Calculated properties

When Cu2 S3 Zr1 [Pmma, #51] is calculated with r²SCAN, the magnetic moment per atom is 0.00 μ_B/atom.

We ran r²SCAN+D4 on Hg2SCN [C2/m] and found that its magnetic moment per atom is 0.00 μ_B/atom.

When Li5 Sr1 [P6/mmm, #191] is calculated with GGA-PBEsol, the magnetic moment per atom is 0.00 μ_B/atom.

We ran r²SCAN+rVV10 on Ir1 Lu1 Sn1 [P-62m, #189] and found that its magnetic moment per atom is 0.00 μ_B/atom.

When Au2 Cu1 Mg1 [Fm-3m, #225] is calculated with r²SCAN, the magnetic moment per atom is 0.00 μ_B/atom.

We ran r²SCAN on Ba1 Be1 Si1 [P6<sub>3</sub>/mmc, #194] and found that its magnetic moment per atom is 0.00 μ_B/atom.

When Ga1 N3 Sr3 [P6<sub>3</sub>/m, #176] is calculated with r²SCAN+rVV10, the magnetic moment per atom is 0.00 μ_B/atom.

We ran r²SCAN+rVV10 on H2 Li1 P1 [Fddd, #70] and found that its magnetic moment per atom is 0.00 μ_B/atom.

When Na2 O1 Si1 Te2 [P2<sub>1</sub>, #4] is calculated with r²SCAN, the magnetic moment per atom is 0.00 μ_B/atom.

We ran r²SCAN+rVV10 on Ga1 Ni3 Te2 [P6<sub>3</sub>/mmc, #194] and found that its magnetic moment per atom is 0.00 μ_B/atom.

We ran r²SCAN+rVV10 on Ni2 Te2 Ti1 [R-3m, #166] and found that its magnetic moment per atom is 0.00 μ_B/atom.

When C3 Nd2 Th1 [P-3m1, #164] is calculated with r²SCAN (remark: 4f moments left out), the magnetic moment per atom is 0.29 μ_B/atom.

We ran r²SCAN on Al3 Co1 Ti2 [P4/mmm, #123] and found that its magnetic moment per atom is 0.00 μ_B/atom.

We ran r²SCAN on B4 Rh6 Y1 [P-6m2, #187] and found that its magnetic moment per atom is 0.00 μ_B/atom.

We ran r²SCAN on As1 P1 Se3 [R3, #146] and found that its magnetic moment per atom is 0.00 μ_B/atom.

When C2 Mg1 O5 Ta1 [C2/m, #12] is calculated with r²SCAN+rVV10, the magnetic moment per atom is 0.00 μ_B/atom.

When Y2Ge2O7 [P41212] is calculated with HSE, the magnetic moment per atom is 0.00 μ_B/atom.

We ran r²SCAN on Cu3 Ga5 [I4/mcm, #140] and found that its magnetic moment per atom is 0.00 μ_B/atom.

We ran r²SCAN on Be2 Mn1 [Fd-3m, #227] and found that its magnetic moment per atom is 0.00 μ_B/atom.

When Bi1 Na1 O2 [C2/c, #15] is calculated with r²SCAN+rVV10, the magnetic moment per atom is 0.00 μ_B/atom.

We ran r²SCAN on H3 Ti1 V1 [P4/nmm, #129] and found that its magnetic moment per atom is 0.00 μ_B/atom.

When Al1 Li1 Mo2 O8 [P2, #3] is calculated with r²SCAN, the magnetic moment per atom is 0.00 μ_B/atom.

When SnBrF [Pna21] is calculated with r²SCAN+rVV10, the magnetic moment per atom is 0.00 μ_B/atom.

When AgPb2SeI3 [P3m1] is calculated with PBE0, the magnetic moment per atom is 0.00 μ_B/atom.

We ran r²SCAN on B2 Bi1 Ga1 O6 [C2, #5] and found that its magnetic moment per atom is 0.00 μ_B/atom.

When H1 Mo1 N2 [P3m1, #156] is calculated with r²SCAN (remark: the magnetic order is undecided), the magnetic moment per atom is 0.05 μ_B/atom.

When Br1 Cl1 Cs2 F8 [Immm, #71] is calculated with r²SCAN, the magnetic moment per atom is 0.00 μ_B/atom.

We ran r²SCAN+rVV10 on Pt2 Se3 Tl1 [P-3m1, #164] and found that its magnetic moment per atom is 0.00 μ_B/atom.

We ran rev-vdW-DF2 on half-Heusler LiMgN and found that its magnetic moment per atom is 0.00 μ_B/atom.

When Cu2In3Sn [Fmm2] is calculated with r²SCAN, the magnetic moment per atom is 0.00 μ_B/atom.

We ran r²SCAN+rVV10 on H6 Mg2 Ni1 Ti1 [P4/mmm, #123] and found that its magnetic moment per atom is 0.00 μ_B/atom.

We ran GGA-PBEsol on I1 O6 Pa1 [R-3, #148] and found that its magnetic moment per atom is 0.00 μ_B/atom.